Computed values

Compound & Space group & Case & Functional & Remark & Result \\
\hline
cubic Ru & Fm-3m, #225 & substitutional Te on the Ru site at the (111) intrinsic stacking fault, with respect to the same site in the bulk & RPBE on rescaled r²SCAN geometries (VASP) & not checked against measurements; the reference site may not be converged & site energy at 1.1 Å from the fault center (hexagonal stacking) 0.795 eV; site energy at 3.2 Å from the fault center (cubic stacking) 0.272 eV; site energy at 5.4 Å from the fault center (cubic stacking) -0.024 eV \\
cubic Al & Fm-3m, #225 & substitutional W on the Al site at the (111) intrinsic stacking fault, with respect to the same site in the bulk & RPBE on rescaled r²SCAN geometries (VASP) & not checked against measurements; a relaxation didn't converge; the reference site may not be converged & site energy at 1.2 Å from the fault center (hexagonal stacking) 0.026 eV; site energy at 3.5 Å from the fault center (cubic stacking) 0.111 eV; site energy at 5.8 Å from the fault center (cubic stacking) -0.067 eV \\
Au & Fm-3m & interstitial N at the intrinsic stacking fault on (111), relative to its lowest site in the bulk & PBEsol on rescaled r²SCAN geometries (VASP) & not checked against measurements & site energy ΔE for 4-fold Au coordination, 3.0 Å from the central plane of the planar defect -0.045 eV \\
hexagonal CSi & P63mc, #186 & interstitial lithium atom at a (0001) single Shockley fault (1SSF) with (3,1) stacking, polytype 4H, Zhdanov indices listed towards the silicon face, defect charge +1, with respect to its most favourable bulk site on whichever side of the polar fault is lower in energy & r²SCAN (VASP) & not checked against measurements; uncertain by about 0.005 eV from the potential step across the fault & E_site (0.3 Å from the fault midplane toward the cation face, neighbors: 4 C) 0.060 eV; relative energy of the site coordinated by 4 Si and 6 C atoms, 0.3 Å from the fault centre towards the anion-terminated face 1.454 eV; site energy at 2.2 Å from the fault center toward the anion face, next to 4 C 0.015 eV; E_site (2.7 Å from the fault midplane toward the cation face, neighbors: 3 C) 0.244 eV; relative energy of the site coordinated by 4 Si and 6 C atoms, 2.8 Å from the fault centre towards the anion-terminated face 1.405 eV; site energy at 4.9 Å from the fault center toward the anion face, next to 3 C 0.187 eV \\
cubic GaSb & F-43m, #216 & tin on an antimony site at an antiphase domain boundary lying on (110), charge q = -1, vs. the same site in the bulk crystal & r²SCAN (VASP) & not checked against measurements & site energy at 1.2 Å from the fault center with 3 Ga and 1 Sb neighbors -0.219 eV; site energy ΔE for 4-fold Ga coordination, 3.2 Å from the central plane of the planar defect 0.021 eV; site energy ΔE for 4-fold Ga coordination, 5.4 Å from the central plane of the planar defect -0.010 eV \\
cubic Si & Fd-3m, #227 & O interstitial at an extrinsic (111) SF, 0 charge state, referenced to its preferred site in the bulk & PBEsol on rescaled r²SCAN geometries (VASP) & not checked against measurements & site energy ΔE for 2-fold Si coordination, 1.8 Å from the central plane of the planar defect -0.002 eV; site energy ΔE for 2-fold Si coordination, 3.1 Å from the central plane of the planar defect -0.002 eV \\
cubic InP & F-43m, #216 & substitutional Ca solute on the In site at a coherent (111) twin boundary, rotation-type twin, net charge -1, vs. the equivalent bulk site on whichever side of the polar fault is lower in energy & PBEsol on rescaled r²SCAN geometries (VASP) & not checked against measurements; uncertain by about 0.005 eV from the potential step across the fault & E_site (hexagonal stacking, 1.3 Å from the fault midplane toward the anion face) -0.035 eV; E_site at d = 2.1 Å from the fault center (cation-face side, cubic layer) -0.025 eV \\
cubic GaP & F-43m, #216 & substitutional C solute on the P site at a coherent (111) twin boundary, rotation-type twin, net charge -1, vs. the equivalent bulk site on whichever side of the polar fault is lower in energy & PBEsol on rescaled r²SCAN geometries (VASP) & not checked against measurements; uncertain by about 0.005 eV from the potential step across the fault & segregation energy in a hexagonally stacked layer 1.2 Å from the fault centre towards the cation face 0.034 eV; site energy E_site in cubic (ABC) stacking at a distance of 2.0 Å from the central plane of the fault in the anion-face direction 0.020 eV; site energy E_site in cubic (ABC) stacking at a distance of 5.1 Å from the central plane of the fault in the anion-face direction 0.002 eV \\